MoRuRhSi [I4/mmm] by MS-PBEl (remark: doubtful: the cell and its end members may not have kept one structure) => E_mix (ref. MoRu2Si and MoRh2Si, both P4/mmm) -30.24 meV atom⁻¹